Calculated properties

compound & symmetry & theory & smallest vertical gap relative to the band gap E$_{g}$, both from DD-r2SCANH [eV] \\
\hline
(H$_{3}$O)$_{2}$KV$_{3}$(HF)$_{6}$F$_{18}$ & R$\bar{3}$, No. 148 & DD-r2SCANH & 0.00 \\
bismuth oxide (Bi$_{2}$O$_{3}$) & Cmcm, No. 63 & DD-r2SCANH with spin-orbit coupling & 0.29 \\
phosphorus oxynitride (PON) & C2, No. 5 & DD-r2SCANH & 0.17 \\
Al2(N3)3N & R-3m & DD-r2SCANH & 0.00 \\
pyrochlore aluminum fluoride & - & DD-r2SCANH & 0.43 \\
aluminum phosphate (AlPO$_{4}$) & P6$_{2}$22, No. 180 & DD-r2SCANH & 0.02 \\